ωB97M-V/SMD//B3LYP-D4 with no outer waters gives [Cu(H2O2)(O2)(H2O)4]+ in aqueous media (octahedral, triplet, ligand bound by 1 O and 1 OH, protonated at O and coordinated O; ligand, in any protonation state: peroxide) (remark: a ligand is largely a radical, so the oxidation state is only formal) an IAO charge on Cu of 1.32 e, a H2O2 ligand group charge from intrinsic atomic orbital analysis of 0.08 e, an O2 ligand group charge from intrinsic atomic orbital analysis of -0.63 e, a mean q_IAO per H₂O ligand of 0.06 e, an IAO charge on the most positive H of 0.440 e and an integrated spin density on Cu of 0.66. ωB97M-V/SMD//B3LYP-D4 with no outer waters predicts that [Cu(C6H5N3)2(H2O)4]2+ (solvent: water) (octahedral, doublet, ligand bound by 2 ring N, protonated at ring N ×2; ligand, in any protonation state: benzotriazole) has an IAO charge on Cu of 1.40 e, a mean intrinsic atomic orbital charge per benzotriazole ligand of 0.16 e, a mean q_IAO per H₂O ligand of 0.07 e, an IAO charge on the most positive H of 0.438 e and an integrated spin density on Cu of 0.76. ωB97M-V/SMD//B3LYP-D4 with no outer waters predicts that [Cu(C3H4N2)3]+ in aqueous media (trigonal planar, singlet, ligand bound by 3 ring N, protonated at ring N ×3; ligand, in any protonation state: imidazole) has an IAO charge on Cu of 0.71 e, a mean intrinsic atomic orbital charge per imidazole ligand of 0.10 e and an IAO charge on the most positive H of 0.372 e.